DFT results

[PBE+D3(BJ)] Pt3S2Se4 (P-3m1, trigonal): density of states N(E) averaged over approximately E_F ± 0.4 eV = 0.221 states/eV per atom
[PET-OMat-S (machine-learned potential)] WTaHf2C3 (R3m, rhombohedral), Zr_Ta, 1 in 4: substitutional energy = -0.2 eV
[SevenNet-l3i5 (machine-learned potential)] CaMg2Bi2 (P-3m1), neutral Bi-on-Mg antisite, 30-atom cell, from the pure elements: E_form = 1.5 eV
[LDA] Cd2ZnSTe2 (Cm), (010) surface, 8.8 Å film (remark: doubtful: it includes the strain energy of another functional's geometry): E_surf = 0.4 J m-2
[PBEsol] KNbO3 (Pm), neutral H interstitial, 30-atom cell, from the pure elements (remark: doubtful: a reported test of magnetic order or of stability may not show what is said of it): E_form = 0.6 eV
[PBE] IrPtGeSi (Pmn2_1, orthorhombic), (100) surface plane, 7.2 Å film: work function φ = 4.9 eV
[PET-OMAD-S (machine-learned potential)] In2Al3P2As3 (R3m): formation enthalpy = -0.3 eV per atom
[PET-OMAD-S (machine-learned potential)] HfZrN2 (P4/mmm), Mo substituting for Hf, 1 in 8: substitutional energy = 3.4 eV
[PBEsol] Mo2WTa2 (C2/m, monoclinic), (100) surface plane, 6.5 Å film: density of states N(E) averaged over approximately E_F ± 0.2 eV = 1.210 states/eV per atom
[PBE] ordered GeTe0.75S0.25 (R3m, rhombohedral) (remark: doubtful): calculated E_gap = 0.3 eV
[PBEsol] ordered Hf0.75Zr0.25O2 (P-4m2, tetragonal), neutral v_Hf (site 2 of 2), 48-atom cell: average outward relaxation of the first-neighbor shell around the defect = 0.091 Å, maximum displacement of a host atom from its unrelaxed position = 0.181 Å
[PBEsol] SrPdPtAs2 (P4/nmm), (110) surface, 4.4 Å film: density of states N(E) averaged over approximately E_F ± 0.2 eV = 0.591 states/eV per atom
[rSCAN] Ge2Sc2SeTe4 (Cm, monoclinic), (010) surface plane, 11.5 Å film: ionization potential (IP) = 5.2 eV
[HSE06] HgCdSSe (R3m, rhombohedral), (11-20) surface plane, 8.4 Å film: calculated direct gap E_g,dir = 1.928 eV
[PBEsol] NiCoO2 (R-3m, rhombohedral), F_O, 25% F (remark: not the ground state; doubtful: the run may have ended in a false, metastable or unconverged electronic or spin state): density of states N(E) averaged over approximately E_F ± 0.4 eV = 1.214 states/eV per atom, degree of spin polarisation around E_F = -51.90 %, cell spin magnetic moment = 7.191 Bohr magnetons, maximum spin magnetic moment on a single atom = 2.251 Bohr magnetons
[PBE] Al2Mg (Cmcm, orthorhombic), Ni_Al (next to 6 Al and 6 Mg), 1 in 24: lattice parameter along the a axis = 4.088 Å, unit-cell edge length b = 12.75 Å, lattice parameter c = 4.219 Å, doped-site bond distance d_avg, averaged over the 12 nearest neighbours = 3.003 Å, relative change in volume per atom = -0.207 %